{"compound": "ordered Hf0.5Zr0.5Fe2", "space_group": "F-43m", "system": "on the lattice of HfFe4Pd", "method": "PBEsol", "net spin moment [μB/atom]": 0.89}